Computed values

[r²SCAN] CuIn2AsS2 (space group I-4m2): states at the Fermi level per eV per atom of its element (Cu 3d) = 0.012, states at the Fermi level per eV per atom of its element (In 5s) = 0.00, states at the Fermi level per eV per atom of its element (In 5p) = 0.00, states at the Fermi level per eV per atom of its element (As 4s) = 0.00, states at the Fermi level per eV per atom of its element (As 4p) = 0.003, states at the Fermi level per eV per atom of its element (S 3p) = 0.004
[r²SCAN] BaPdZnIn (space group R3m): states at the Fermi level per eV per atom of its element (Ba 5d) = 0.35, states at the Fermi level per eV per atom of its element (Pd 4d) = 0.14, states at the Fermi level per eV per atom of its element (Zn 3d) = 0.008, states at the Fermi level per eV per atom of its element (In 5s) = 0.036, states at the Fermi level per eV per atom of its element (In 5p) = 0.68
[r²SCAN] Mg2HfRh3 (space group P-3m1): states at the Fermi level per eV per atom of its element (Hf 5d) = 0.28, states at the Fermi level per eV per atom of its element (Rh 4d) = 0.21
[r²SCAN] Sc5SbS4 (space group Immm): states at the Fermi level per eV per atom of its element (Sc 3d) = 0.85, states at the Fermi level per eV per atom of its element (Sb 5s) = 0.007, states at the Fermi level per eV per atom of its element (Sb 5p) = 0.11, states at the Fermi level per eV per atom of its element (S 3p) = 0.062
[r²SCAN] ZrMoB3 (space group Cmcm): states at the Fermi level per eV per atom of its element (Zr 4d) = 0.29, states at the Fermi level per eV per atom of its element (Mo 4d) = 0.67, states at the Fermi level per eV per atom of its element (B 2p) = 0.071
[r²SCAN] YFe4Si2 (space group Pnnm): states at the Fermi level per eV per atom of its element (Y 4d) = 0.42, states at the Fermi level per eV per atom of its element (Fe 3d) = 0.41, states at the Fermi level per eV per atom of its element (Si 3p) = 0.28
[r²SCAN] Mg3TiNi2 (space group Fd-3m): states at the Fermi level per eV per atom of its element (Ti 3d) = 0.80, states at the Fermi level per eV per atom of its element (Ni 3d) = 0.34
[r2SCAN+U] CaCu2GaF8 (space group C2/m): states at the Fermi level per eV per atom of its element (Ca 3d) = 0.019, states at the Fermi level per eV per atom of its element (Cu 3d) = 2.49, states at the Fermi level per eV per atom of its element (Ga 4s) = 0.017, states at the Fermi level per eV per atom of its element (Ga 4p) = 0.013, states at the Fermi level per eV per atom of its element (F 2p) = 0.091
[r²SCAN] Y4ZnInO (space group Cmcm): states at the Fermi level per eV per atom of its element (Y 4d) = 0.58, states at the Fermi level per eV per atom of its element (Zn 3d) = 0.007, states at the Fermi level per eV per atom of its element (In 5s) = 0.009, states at the Fermi level per eV per atom of its element (In 5p) = 0.26, states at the Fermi level per eV per atom of its element (O 2p) = 0.011
[r²SCAN] Mn6Co5Ni (space group Immm): states at the Fermi level per eV per atom of its element (Mn 3d) = 0.58, states at the Fermi level per eV per atom of its element (Co 3d) = 0.70, states at the Fermi level per eV per atom of its element (Ni 3d) = 0.22
[r²SCAN] Ti2Ni4Cu3 (space group P-3m1): states at the Fermi level per eV per atom of its element (Ti 3d) = 0.72, states at the Fermi level per eV per atom of its element (Ni 3d) = 0.36, states at the Fermi level per eV per atom of its element (Cu 3d) = 0.086
[r²SCAN] CaLaAg (space group P-62m): states at the Fermi level per eV per atom of its element (Ca 3d) = 0.51, states at the Fermi level per eV per atom of its element (La 5d) = 1.75, states at the Fermi level per eV per atom of its element (La 4f) = 0.15, states at the Fermi level per eV per atom of its element (Ag 4d) = 0.031
[r2SCAN+rVV10] LaSn2Bi (space group P4/mmm): states at the Fermi level per eV per atom of its element (La 5d) = 0.46, states at the Fermi level per eV per atom of its element (La 4f) = 0.22, states at the Fermi level per eV per atom of its element (Sn 5s) = 0.066, states at the Fermi level per eV per atom of its element (Sn 5p) = 0.48, states at the Fermi level per eV per atom of its element (Bi 6s) = 0.051, states at the Fermi level per eV per atom of its element (Bi 6p) = 0.42
[r²SCAN] Sr2PdGa3Al4 (space group P-4m2): states at the Fermi level per eV per atom of its element (Sr 4d) = 0.36, states at the Fermi level per eV per atom of its element (Pd 4d) = 0.18, states at the Fermi level per eV per atom of its element (Ga 4s) = 0.025, states at the Fermi level per eV per atom of its element (Ga 4p) = 0.26, states at the Fermi level per eV per atom of its element (Al 3p) = 0.24
[r2SCAN+rVV10] La6As2P3Se (space group C2/m): states at the Fermi level per eV per atom of its element (La 5d) = 0.31, states at the Fermi level per eV per atom of its element (La 4f) = 0.036, states at the Fermi level per eV per atom of its element (As 4s) = 0.001, states at the Fermi level per eV per atom of its element (As 4p) = 0.061, states at the Fermi level per eV per atom of its element (P 3p) = 0.049, states at the Fermi level per eV per atom of its element (Se 4p) = 0.035
[r²SCAN] ordered Hf0.5Ti1.5C (space group P-3m1): states at the Fermi level per eV per atom of its element (Hf 5d) = 0.69, states at the Fermi level per eV per atom of its element (Ti 3d) = 0.85, states at the Fermi level per eV per atom of its element (C 2p) = 0.097
[r²SCAN] Ti5NiSn2 (space group Pm): states at the Fermi level per eV per atom of its element (Ti 3d) = 0.60, states at the Fermi level per eV per atom of its element (Ni 3d) = 0.41, states at the Fermi level per eV per atom of its element (Sn 5s) = 0.008, states at the Fermi level per eV per atom of its element (Sn 5p) = 0.11
[r²SCAN] YSc2Ni4Ge4 (space group Immm): states at the Fermi level per eV per atom of its element (Y 4d) = 0.58, states at the Fermi level per eV per atom of its element (Sc 3d) = 0.39, states at the Fermi level per eV per atom of its element (Ni 3d) = 0.43, states at the Fermi level per eV per atom of its element (Ge 4s) = 0.010, states at the Fermi level per eV per atom of its element (Ge 4p) = 0.25
[r2SCAN+rVV10] La8Sb4AsTe3 (space group R-3m): states at the Fermi level per eV per atom of its element (Te 5s) = 0.003, states at the Fermi level per eV per atom of its element (Te 5p) = 0.062
[r2SCAN+rVV10] GdThAs2 (space group R-3m): states at the Fermi level per eV per atom of its element (Gd 5d) = 0.46, states at the Fermi level per eV per atom of its element (Gd 4f) = 0.056, states at the Fermi level per eV per atom of its element (Th 6d) = 0.51, states at the Fermi level per eV per atom of its element (Th 5f) = 0.27, states at the Fermi level per eV per atom of its element (As 4s) = 0.003, states at the Fermi level per eV per atom of its element (As 4p) = 0.083
[r²SCAN] Pd6AgGa (space group P4/mmm): states at the Fermi level per eV per atom of its element (Pd 4d) = 1.01, states at the Fermi level per eV per atom of its element (Ag 4d) = 0.11, states at the Fermi level per eV per atom of its element (Ga 4s) = 0.12, states at the Fermi level per eV per atom of its element (Ga 4p) = 0.22
[r²SCAN] TiMnGaC (space group P-3m1): states at the Fermi level per eV per atom of its element (Ti 3d) = 0.42, states at the Fermi level per eV per atom of its element (Mn 3d) = 0.42, states at the Fermi level per eV per atom of its element (Ga 4s) = 0.014, states at the Fermi level per eV per atom of its element (Ga 4p) = 0.10, states at the Fermi level per eV per atom of its element (C 2p) = 0.028
[r2SCAN+rVV10] CsPdS (space group C2/m): states at the Fermi level per eV per atom of its element (Pd 4d) = 0.27, states at the Fermi level per eV per atom of its element (S 3p) = 0.29
[r²SCAN] Y2ZrIn (space group P4/mmm): states at the Fermi level per eV per atom of its element (Y 4d) = 0.70, states at the Fermi level per eV per atom of its element (Zr 4d) = 0.64, states at the Fermi level per eV per atom of its element (In 5s) = 0.019, states at the Fermi level per eV per atom of its element (In 5p) = 0.35